[SevenNet-l3i5 (machine-learned potential)] Pd7Ag4 in C2/m: incompressibility = 138 GPa